Calculated properties

crystal  case  theory  remark  result
clean (0001) surface of ruthenium  reaction HfCl4 → HfCl3* + Cl* at a full inhibitor layer of butylamine (bound by BuNH2 → C4H10N* + ½ H2; 2.5 per nm²), 1.57 nm² periodic slab model  rev-vdW-DF2//r2SCAN+rVV10  not checked against measurements; the inhibitors move aside, over an unknown barrier  saddle-point energy relative to the isolated reactants -1.49 eV; change in transition-state energy due to the inhibitor (inhibited − uninhibited, most favorable site on each) 0.84 eV; ΔE$_{r}$ for forming the adsorbed products from the non-interacting reactants -1.81 eV
HF-adsorbed GaAs(110) (surface density 4.4 HF nm⁻², no preadsorbed species)  reaction HF(g) → HF(surface, split or whole), in-plane supercell area: 1.35 nm2  r2SCAN+rVV10  this method missed its lab check on metals  mean reaction energy between zero coverage and this coverage -1.12 eV; mean differential reaction energy over the coverage step from 2.2 per nm² to this coverage -1.18 eV
monoclinic zirconia  F$_\text{O}$-V$_\text{O}$ pair, charge +1, on the O site with 4 Zr at 2.15 to 2.27 Å and the O site with 3 Zr at 2.05 to 2.16 Å, atom: Zr with 5 O at 2.05 to 2.21 Å and 1 F at 2.17 Å, 2.2 Å from the defect  r2SCAN ΔSCF  such values missed their lab check, which had only other elements  Zr 3d core-level binding energy shift from the defect-free crystal -0.46 eV; initial-state component of the zirconium 3d XPS chemical shift, referenced to the defect-free host 0.09 eV; screening contribution to the Zr 3d binding-energy shift with respect to the pristine crystal -0.55 eV
hexagonal ZnO (P63mc) with Si substituting for 6.25% of the Zn atoms (2.6×10²¹ cm⁻³)  periodically doped with neutral impurities, r2SCAN cell parameters from before doping  DFT (r2SCAN)  not checked against measurements  mean linear strain ε$_{lin}$ if the fixed-cell constraint were released 0.182 %; strain along the c axis if the cell were allowed to relax -0.039 %; relative linear expansion perpendicular to c expected on cell optimization 0.293 %; solute lattice expansion coefficient (linear strain per solute number density) 0.69 Å^3; calculated bandgap shift caused solely by the dopants' lattice strain -0.004 eV